monoclinic C2H6SeSCl2 [P21] / r2SCAN+rVV10 / CBM effective mass: 4.20 m0